crystal; case; functional; remark; core-level C 1s binding-energy shift (relative to C bonded to H, 2 C and Sc in gaseous ScCp3) [eV]; initial-state part of the C 1s shift (relative to C bonded to H, 2 C and Sc in gaseous ScCp3) [eV]; final-state (screening) part of the C 1s shift (relative to C bonded to H, 2 C and Sc in gaseous ScCp3) [eV]
SiO2(101) (α-cristobalite, single SiOH: 4.9 nm⁻²); "C atom (bonded to H, 2 C and Sc; C-C 1.42 to 1.43 Å, C-Sc 2.43 Å) of intact adsorbed ScCp3, adsorbate coverage of 0.61 per nm²"; r²SCAN ΔSCF on r²SCAN+rVV10 geometries; "not checked against measurements; partly dissociated, with a bond stretched by over 18%"; -1.12; -0.51; -0.61